{"formula": "K8Os3Nb5O24", "sg": "Pm-3m", "xc": "r²SCAN", "magnetisation μ₀M with spins free to rotate [T]": 0.00, "net magnetic moment per magnetic atom with unconstrained spin directions [μ_B]": 0.00}